* clean C54-TiSi2(001), surface Ti atom (bonded to H and 7 Si, and to C and Al of the adsorbate; 0.1 Å above the adsorbate-free surface's top heavy atom) beside intact adsorbed AlMe2Cl, surface coverage 0.64 nm⁻²: r²SCAN on r²SCAN+rVV10 geometries (remark: the thin slab distorts; the surface is metastable, as it has a lower form; at best metastable, as a reacted form is lower) Bader effective charge of titanium in the ground state 1.31 e, final-state partial charge on Ti from Bader analysis, including the charge of the core hole 0.91 e
* TiN(001)/m-HfO2(010)/TiN(001) (+7.5 O/nm²), Ti atom (bonded to 2 O at 1.87 to 2.01 Å and 5 N at 2.09 to 2.40 Å; in the electrode's outer plane) in a stack: r2SCAN (remark: one small model of the interface) Bader atomic charge QB(Ti) in the electronic ground state 2.11 e
* pristine TiN (100) facet, surface Ti atom (bonded to 5 N, and to F of the adsorbate; 0.1 Å below the adsorbate-free surface's top heavy atom; one of 2 alike) beside intact adsorbed BF3, surface coverage 0.86 nm⁻²: r²SCAN on r²SCAN+rVV10 geometries Bader effective charge of titanium in the ground state 1.87 e, final-state partial charge on Ti from Bader analysis, including the charge of the core hole 1.50 e
* bare anatase TiO2(101), surface Ti atom (bonded to 5 O, and to O of the adsorbate; 0.6 Å below the adsorbate-free surface's top heavy atom) beside intact adsorbed MoO2Cl2, coverage 0.86 per nm²: r²SCAN on r²SCAN+rVV10 geometries (remark: partly dissociated, with a bond stretched by over 18%) Bader effective charge of titanium in the ground state 2.31 e, final-state partial charge on Ti from Bader analysis, including the charge of the core hole 2.11 e